First-principles data

crystal & symmetry & system & functional & remark & net spin moment [μ_B/atom] \\
\hline
Co$_3$Rh intermetallic & Pm$\bar{3}$m & - & LDA (VWN) & - & 1.4 \\
Ti2Rh2CoNi3 & Fmmm & - & LDA & - & 0.1 \\
HfVS$_3$Se & P3m1 & - & r²SCAN+D3(BJ) & - & 0.2 \\
NiFePt$_2$Ca$_4$N$_2$ & I4/mmm & - & EV93 & - & 0.2 \\
calcium cobalt manganese germanide CaCoMnGe$_2$ & I$\bar{4}$m2 & +0.5% biaxial strain in the (001) plane & LDA & - & 0.4 \\
Mn$_2$CuAs$_2$O$_8$ & P$\bar{1}$ & - & LDA+U & doubtful & 0.7 \\
VCu3 & Pm-3m & - & r²SCAN+rVV10 & - & 0.8 \\
Sb2CrO2Te3 & I4/mmm & on the lattice of Sb2CrO2Se3 & BEEF-vdW & - & 0.4 \\
manganese cadmium oxide MnCd$_3$O$_4$ & Pmmm & on the lattice of MgCd3O4 & AM05 & - & 0.6 \\
Cu$_2$SiO$_4$ & I$\bar{4}$2d & +0.8% biaxial strain in the (001) plane & r²SCAN+D4 & - & 0.3 \\
Ti$_3$Cu$_4$ intermetallic & I4/mmm & - & r²SCAN & - & 0.1 \\
WCuNi$_2$ intermetallic & I$\bar{4}$m2 & on the lattice of WPtNi2 & r²SCAN+rVV10 & - & 0.0 \\
barium iron tantalate & Fm$\bar{3}$m & - & optB88-vdW & not the ground state & 0.5 \\
ScMnPb intermetallic & P6$_3$/mmc & - & LDA (VWN) & - & 0.9 \\
calcium manganese oxide Ca$_2$MnO$_3$ & P$\bar{3}$m1 & - & optB88-vdW & - & 0.8 \\
Mn2YSi2 & #139 & - & WC & - & 0.7 \\
ScRuCo2C & P4/mmm & -2% biaxial strain in the (001) plane & HSE06 & - & 0.5 \\
Mn3Cu & Pm-3m & - & r²SCAN & - & 2.5 \\
iron gallium germanide Fe$_4$Ga$_3$Ge & P4/mmm & - & PBEsol & - & 0.2 \\
titanium arsenide & P$\bar{6}$m2 & -3% biaxial strain in the (0001) plane & HSE06 & - & 0.5 \\
BaFeAsO6 & P312 & - & HSE06 & not the ground state & 0.3 \\
Fe$_2$CoIr$_6$ intermetallic & P$\bar{3}$1m & +4.5% biaxial strain in the (0001) plane, other dimensions held & r²SCAN & - & 0.9 \\
FePt$_2$ intermetallic & C2/m & - & PBEsol & - & 1.2 \\
MgAgAs-type PdErSb & - & - & vdW-DF-cx+U & - & 1.0 \\
Fe8Ga & I4/mmm & - & r²SCAN & - & 2.3 \\
calcium ruthenium oxide CaRuO$_4$ & I4$_1$/a & +0.5% biaxial strain in the (001) plane & r²SCAN+rVV10 & - & 0.0 \\
manganese tantalate & C2/m & - & PBEsol+U & - & 0.6 \\
Co$_2$Ir intermetallic & P$\bar{6}$m2 & on the lattice of Ru2Ir & LDA & - & 1.3 \\
TaPd2Ni & P4/mmm & -2.4% biaxial strain in the (001) plane & r²SCAN+rVV10 & - & 0.2 \\
CoNi2 & I4/mmm & -0.5% biaxial strain in the (001) plane & LDA & - & 1.0 \\
B2 ZnMn & Pm$\bar{3}$m & on the lattice of MnAl & PBEsol & - & 1.4 \\
RuCo$_2$Ag intermetallic & P3m1 & at 3 GPa & PBEsol & - & 0.7 \\